First-principles data

[the study of a defect in HSE06 (with r2SCAN+rVV10's lattice and size correction)] scandium gallium sulfide (ScGaS3) (space group Cmc21), Sn on the Sc site: tin donor binding energy below the conduction band edge with the HSE06 hybrid functional = 0.93 eV, HSE06 acceptor ionisation energy of the defect, measured from the top of the valence band = 1.89 eV, distance of the deepest charge transition level from the closer band edge, calculated with HSE06 = 0.93 eV